First-principles data

Q: What does r2SCAN ΔSCF on r2SCAN+rVV10 geometries give for an N atom (bonded to N, and to 3 Ru of the surface) of intact adsorbed N2O on clean (0001) surface of ruthenium (adsorbate coverage of 0.99 per nm²) (remark: not checked against measurements; at best metastable, as a reacted form is lower)?
A: The N 1s core-electron binding energy shift (ΔCEBE) from N-bound N in N₂O vapor, vacuum-referenced by adding the adsorbate-free surface's work function is -5.33 eV, the initial-state (IS) contribution to the N 1s core-electron binding energy (CEBE) shift from N bound to another N atom in gaseous N₂O, corrected by adding the adsorbate-free substrate's work function is 0.13 eV and the final-state term of the N 1s CLS (ref. N bound to N in gas-phase N₂O, adsorbate-free surface WF added) is -5.46 eV.

Task: estimate the r2SCAN ΔSCF on r2SCAN+rVV10 geometries result for an N atom (bonded to 2 C and Ti; N-C 1.43 to 1.44 Å, N-Ti 1.95 Å) of intact adsorbed Ti(NMe2)4 on clean (110) surface of RuAl (adsorbate coverage of 1.00 per nm²) (remark: not checked against measurements).
Answer: XPS chemical shift of N 1s relative to nitrogen bonded to 2 C and Ti in gaseous tetrakis(dimethylamido)titanium, corrected by adding the adsorbate-free substrate's work function 0.04 eV, initial-state part of the N 1s shift (relative to N bonded to 2 C and Ti in gaseous Ti(NMe2)4, after adding the adsorbate-free surface's work function) 2.14 eV and final-state (screening) part of the N 1s shift (relative to N bonded to 2 C and Ti in gaseous Ti(NMe2)4, after adding the adsorbate-free surface's work function) -2.10 eV

Q: What does r2SCAN ΔSCF on r2SCAN+rVV10 geometries give for an N atom (bonded to N and 2 C, and to Cu of the surface) of intact adsorbed Me2NNH2 on clean (111) surface of copper (adsorbate coverage of 1.14 per nm²) (remark: not checked against measurements; the hole is probably overscreened in this small cell)?
A: The core-level N 1s binding-energy shift (relative to N bonded to N and 2 C in gaseous Me2NNH2, after adding the adsorbate-free surface's work function) is 0.40 eV and the final-state (screening) part of the N 1s shift (relative to N bonded to N and 2 C in gaseous Me2NNH2, after adding the adsorbate-free surface's work function) is -2.70 eV.

Task: estimate the PBEsol ΔSCF on HSE06 geometries result for an N atom (bonded to 1 H at 1.03 Å and 3 Si at 1.81 to 2.06 Å; 4.8 Å from the defect's centre; 3.2 Å into the amorphous Si3N4 from the interface) at an N vacancy (charge +1; 5.8 Å into the amorphous Si3N4 from the interface) in a stack of SiO₂-on-Si₃N₄ structure (remark: atoms' shifts narrowly missed their lab check; one small model of the interface; atoms move off their sites).
Answer: N 1s binding energy shift with respect to the same atom without the defect 1.98 eV, contribution of initial-state effects to the nitrogen 1s XPS shift compared with the same atom without the defect 2.59 eV and N 1s ΔBE, final-state part (with defect minus without, same atom) -0.61 eV

Q: What does LAK ΔSCF on r2SCAN geometries give for an N atom (bonded to 4 Ti at 1.98 to 2.19 Å and 1 La at 2.50 Å; bonded to the added La; in the electrode's outer plane) at La on Ti's site (0.5 Å outside the electrode's outer plane) in a stack of monoclinic HfO2(010) between TiN(001) electrodes with 3.7 more O per nm² (remark: atoms' shifts narrowly missed their lab check; one small model of the interface)?
A: The N 1s binding energy shift with respect to the same atom without the defect is -0.55 eV.

Q: What does r2SCAN ΔSCF on HSE06 geometries give for an N atom (bonded to 4 Ga at 1.90 to 2.01 Å; 5.2 Å from the defect's centre; 0.7 Å into the GaN from the interface at the N face (000-1) of GaN) at an N vacancy (charge -1; 5.9 Å into the GaN from the interface at the N face (000-1) of GaN) in a stack of polar-oriented GaN with SiO₂ overlayers (remark: atoms' shifts narrowly missed their lab check; one small model of the interface)?
A: The N 1s binding energy shift with respect to the same atom without the defect is -0.34 eV.

Task: estimate the r2SCAN ΔSCF on r2SCAN+rVV10 geometries result for an N atom (in C2H8NSi; bonded to 2 C and Si; accepting an H bond from O) of the adsorbed product of the step O-SiH(NMe2)2* → O-SiH2(NMe2)* + MeN=CH2 (earlier: SiH(NMe2)3 binds at O-H and loses NMe2 as HNMe2) on a-SiO₂ functionalized with OH at 4.1 groups/nm² (adsorbate coverage of 0.69 per nm²) (remark: not checked against measurements; one small patch, and a learned potential made the glass; the surface is metastable, as it has a lower form; the product may have lower forms).
Answer: N 1s CLS (ref.: N bonded to 2 C and Si in SiH(NMe2)3 gas) 1.07 eV, N 1s BE shift (initial-state only, vs. N bound to 2 C and Si in (Me2N)3SiH gas) 1.65 eV and final-state (screening) part of the N 1s shift (relative to N bonded to 2 C and Si in gaseous SiH(NMe2)3) -0.58 eV

Task: estimate the PBEsol ΔSCF on r2SCAN+rVV10 geometries result for an N atom (in C8H22MoN4; bonded to 2 C and Mo, and to W of the surface; N-C 1.45 to 1.47 Å, N-Mo 2.20 Å, N-surface W 2.12 Å) of reacted Mo(NMe2)4 (split into C8H22MoN4 (on W) and 2 × H (on W)) on clean (110) surface of tungsten (adsorbate coverage of 0.88 per nm²) (remark: not checked against measurements; other products may be lower).
Answer: core-level N 1s binding-energy shift (relative to N bonded to 2 C and Mo in gaseous Mo(NMe2)4, after adding the adsorbate-free surface's work function) 0.54 eV